compound  symmetry  system  method  result
Ba2MgAg2  P4/mbm  Ca substituting for Mg, 1 in 6  r2SCAN  unit-cell parameter a 8.619 Å; c-axis lattice parameter 4.611 Å; ⟨d_NN⟩ (dopant site, 4-fold coordination) 3.411 Å; change in cell volume per atom 1.496 %
KNaTa2O6  Amm2, #38  -  r2SCAN  unit-cell parameter a 7.925 Å; lattice constant b 5.614 Å; c-axis lattice parameter 5.620 Å
Pd2CuAl4  P4/mmm, #123  Cd(Al) defect, 1 in 16  r2SCAN  unit-cell parameter a 4.231 Å; c-axis lattice parameter 5.992 Å; ⟨d_NN⟩ (dopant site, 12-fold coordination) 2.853 Å; change in cell volume per atom 1.417 %
Nb3S5  P1, #1  Ta(Nb) defect (site 3 of 6), 1 in 12  r2SCAN  unit-cell parameter a 5.834 Å; lattice constant b 7.149 Å; c-axis lattice parameter 7.917 Å; ⟨d_NN⟩ (dopant site, 6-fold coordination) 2.485 Å; change in cell volume per atom -0.094 %